First-principles data

* KBiO2 (C2/c): DFT (r2SCAN) magnetic moment 0.00 μB per atom
* ordered Hf0.25Ti0.75O2 (C222, orthorhombic): DFT (r2SCAN) magnetic moment 0.00 μB per atom
* La2GaN2 (P4/nmm, tetragonal): DFT (r2SCAN) formation energy -1.26 eV per atom
* dolomite-type SrSn(BO3)2 (R-3, rhombohedral): DFT (r2SCAN) magnetic moment 0.00 μB per atom